Calculated properties

r2SCAN with HSE06 band edges gives a substitutional manganese impurity at the copper site in tetragonal Cu2La2O2STe (P4mm, No. 99) a N_unpaired (q = +1) of 5, a N_unpaired (q = 0) of 4 and a N_unpaired (q = -1) of 3.